## LaGa2Ge (P4/mmm)
r²SCAN results
principal component of the electric field gradient at the lanthanum site: 2.84 ×10²¹ V/m²
η of the EFG at La: 0.00
unsigned quadrupole coupling constant (QCC) of La: 14.1 MHz
frequency of the uppermost La NQR line: 3.03 MHz
principal component of the electric field gradient at the gallium site: 5.69 ×10²¹ V/m²
η of the EFG at Ga: 0.50

## Cd2Fe(PO4)2 (P-1)
r2SCAN+U results
principal component of the electric field gradient at the cadmium site: 5.74 ×10²¹ V/m²
η of the EFG at Cd: 0.95
principal component of the electric field gradient at the iron site: -3.06 ×10²¹ V/m²
η of the EFG at Fe: 0.89
principal component of the electric field gradient at the phosphorus site: -1.76 ×10²¹ V/m²
η of the EFG at P: 0.42

## Ba2Zn7In (P-4m2)
r²SCAN results
principal component of the electric field gradient at the barium site: -0.88 ×10²¹ V/m²
η of the EFG at Ba: 0.07
unsigned quadrupole coupling constant (QCC) of Ba: 5.04 MHz
frequency of the uppermost Ba NQR line: 2.52 MHz
principal component of the electric field gradient at the indium site: -7.18 ×10²¹ V/m²
η of the EFG at In: 0.00

## SrCaZn10 (Pmmm)
r²SCAN results
principal component of the electric field gradient at the strontium site: 1.35 ×10²¹ V/m²
η of the EFG at Sr: 0.33
unsigned quadrupole coupling constant (QCC) of Sr: 9.97 MHz
frequency of the uppermost Sr NQR line: 1.65 MHz
principal component of the electric field gradient at the calcium site: 0.84 ×10²¹ V/m²
η of the EFG at Ca: 0.32

## Ba2CuSnS5 (Cmc21)
r2SCAN+rVV10 results
principal component of the electric field gradient at the copper site: 5.60 ×10²¹ V/m²
η of the EFG at Cu: 0.63
unsigned quadrupole coupling constant (QCC) of Cu: 29.8 MHz
frequency of the uppermost Cu NQR line: 15.8 MHz
principal component of the electric field gradient at the tin site: -12.1 ×10²¹ V/m²
η of the EFG at Sn: 0.26

## Ac2MgHfS6 (P21/c)
r²SCAN results
principal component of the electric field gradient at the magnesium site: 0.65 ×10²¹ V/m²
η of the EFG at Mg: 0.84
unsigned quadrupole coupling constant (QCC) of Mg: 3.11 MHz
frequency of the uppermost Mg NQR line: 0.845 MHz
principal component of the electric field gradient at the actinium site: -14.3 ×10²¹ V/m²
η of the EFG at Ac: 0.38

## CeAgMnF6 (P-31c)
r2SCAN+U results
principal component of the electric field gradient at the silver site: 4.37 ×10²¹ V/m²
η of the EFG at Ag: 0.00
principal component of the electric field gradient at the manganese site: 2.86 ×10²¹ V/m²
η of the EFG at Mn: 0.00
unsigned quadrupole coupling constant (QCC) of Mn: 22.8 MHz
frequency of the uppermost Mn NQR line: 6.84 MHz

## Ce5P4S (Immm)
r²SCAN results
principal component of the electric field gradient at the sulfur site: 0.52 ×10²¹ V/m²
η of the EFG at S: 0.61
unsigned quadrupole coupling constant (QCC) of S: 0.866 MHz
frequency of the uppermost S NQR line: 0.459 MHz

## SrCa2LaIn4 (R-3m)
r²SCAN results
principal component of the electric field gradient at the strontium site: 1.00 ×10²¹ V/m²
η of the EFG at Sr: 0.00
unsigned quadrupole coupling constant (QCC) of Sr: 7.35 MHz
frequency of the uppermost Sr NQR line: 1.22 MHz
principal component of the electric field gradient at the calcium site: 0.23 ×10²¹ V/m²
η of the EFG at Ca: 0.00

## SrYScTe4 (P2/m)
r2SCAN+rVV10 results
principal component of the electric field gradient at the strontium site: -1.71 ×10²¹ V/m²
η of the EFG at Sr: 0.68
unsigned quadrupole coupling constant (QCC) of Sr: 12.6 MHz
frequency of the uppermost Sr NQR line: 2.02 MHz
principal component of the electric field gradient at the yttrium site: 1.40 ×10²¹ V/m²
η of the EFG at Y: 0.40

## Ta2V3Mo3 (Immm)
r²SCAN results
principal component of the electric field gradient at the tantalum site: 5.56 ×10²¹ V/m²
η of the EFG at Ta: 0.08
unsigned quadrupole coupling constant (QCC) of Ta: 426 MHz
frequency of the uppermost Ta NQR line: 91.3 MHz

## Sc2MnPd (P4/mmm)
r²SCAN results
principal component of the electric field gradient at the scandium site: 0.50 ×10²¹ V/m²
η of the EFG at Sc: 0.00
unsigned quadrupole coupling constant (QCC) of Sc: 2.65 MHz
frequency of the uppermost Sc NQR line: 0.568 MHz
principal component of the electric field gradient at the manganese site: 2.39 ×10²¹ V/m²
η of the EFG at Mn: 0.00

## Na3TlAt4 (Cmmm)
r2SCAN+rVV10 results
principal component of the electric field gradient at the thallium site: 1.15 ×10²¹ V/m²
η of the EFG at Tl: 0.78

## Na4UO2(CO3)3 (P-3c1)
r²SCAN results
principal component of the electric field gradient at the uranium site: 93.6 ×10²¹ V/m²
η of the EFG at U: 0.00
principal component of the electric field gradient at the carbon site: 3.94 ×10²¹ V/m²
η of the EFG at C: 0.35

## Sr5Cr3O12F (P21)
r2SCAN+U results
principal component of the electric field gradient at the fluorine site: -0.91 ×10²¹ V/m²
η of the EFG at F: 0.02

## Eu3As2S8 (R-3c)
r2SCAN+rVV10 results
principal component of the electric field gradient at the europium site: -12.2 ×10²¹ V/m²
η of the EFG at Eu: 0.38
unsigned quadrupole coupling constant (QCC) of Eu: 267 MHz
frequency of the uppermost Eu NQR line: 78.1 MHz
principal component of the electric field gradient at the arsenic site: 2.09 ×10²¹ V/m²
η of the EFG at As: 0.00